vacant O site with H and F introduced, near the interface of amorphous HfO$_2$ on amorphous SiO$_2$, 0.3 Å from interface 1 on the amorphous HfO$_2$ side by DFT (r2SCAN) (remark: one site in one model; a lower structure may be missing; not checked against measurements) => passivation reaction energy (negative if exothermic) exchanging atoms with H2 molecules and F2 molecules (Fermi level at mid-gap of amorphous HfO2) -4.97 eV, passivation reaction energy (negative if exothermic) from HF (Fermi level at mid-gap of amorphous HfO2) -2.15 eV